tetragonal In3Pu (#123) by MS0 (remark: not the ground state) => net moment 0.0 μB per atom
Pt2Co5Ni3 (P3m1) by WC => net moment 1.1 μB per atom